Computed values

- adsorbed CH3C(CH3)NH on Mo(110): optB88-vdW//rev-vdW-DF2 (remark: the same calculation in rev-vdW-DF2 missed its lab check) adsorption energy (negative if bound) -2.08 eV, formation energy (against CH4(g), NH3(g) and H2(g)) 1.00 eV
- PEt3 adsorbed on bare Cu(111), molecular adsorption, coverage 0.67 nm⁻²: vdW-DF2 (remark: the same calculation in r2SCAN+rVV10 missed its lab check) adsorption energy (negative if bound) -1.12 eV